We ran r²SCAN on a (10-10) slab of LaIr (space group #194) and found that its vacuum work function is 2.06 eV. When a (1 3 0) slab of GdNiAl2 (space group #63) is calculated with r²SCAN, the vacuum work function is 3.68 eV. When a (10-12) slab of TlSc3N2 (space group #194) is calculated with r²SCAN, the vacuum work function is 3.14 eV. We ran r2SCAN+rVV10 on the (110) surface of BaWO3 (space group Pm-3m) and found that its vacuum work function is 3.38 eV. We ran r²SCAN on a (1 1 2) slab of Ti5VRh6 (space group #71) and found that its vacuum work function is 4.09 eV. We ran r²SCAN on a (3 3 1) slab of Ta2CrRe (space group #225) and found that its vacuum work function is 4.28 eV. We ran r²SCAN on the (10-14) surface of Zr3ON (space group R-3) and found that its vacuum work function is 2.86 eV. When the (010) surface of VCoAl (space group Cmcm) (no spin) is calculated with GGA-PBEsol, the vacuum work function is 4.87 eV. When a (10-17) slab of Bi2SbTe (space group #166) is calculated with r2SCAN+rVV10, the vacuum work function is 4.18 eV. We ran r²SCAN on a (1 1 2) slab of CeNi2Sn2 (space group #129) and found that its vacuum work function is 3.91 eV. When a (0001) slab of Zr6N (space group #162) is calculated with r²SCAN, the vacuum work function is 4.27 eV. When a (11-20) slab of SrLaNi8B2 (space group #191) (without spin polarization) is calculated with LDA, the vacuum work function is 3.95 eV. When a (0 0 1) slab of Ta3Al (space group #63) is calculated with r²SCAN, the vacuum work function is 4.89 eV. We ran r2SCAN+rVV10 on a (1 0 0) slab of fcc Zn and found that its vacuum work function is 4.21 eV. Measurements on Zn (P63/mmc) find a work function of 4.31 eV (293 K, photoelectric threshold). When a (21-31) slab of La2MgAl3 (space group #166) is calculated with r2SCAN+rVV10, the vacuum work function is 3.21 eV. We ran r²SCAN on a (0 1 3) slab of Fe3GaAl2 (space group #47) and found that its vacuum work function is 4.55 eV.